{"formula": "Pd4Se7S", "sg": "R3, No. 146", "xc": "PBE", "remark": "doubtful: the cell and its end members may not have kept one structure", "mixing energy relative to PdSe2 and PdS2 in the Pa-3 structure [meV per atom]": 8.902}
{"formula": "Pd4Se5S3", "sg": "R3, No. 146", "xc": "PBE", "remark": "doubtful: the cell and its end members may not have kept one structure", "mixing energy relative to PdSe2 and PdS2 in the Pa-3 structure [meV per atom]": 16.82}
{"formula": "Pd4SeS7", "sg": "R3, No. 146", "xc": "optB86b-vdW", "remark": "doubtful: it includes the strain energy of another functional's geometry", "mixing energy relative to PdSe2 and PdS2 in the Pa-3 structure [meV per atom]": 9.101}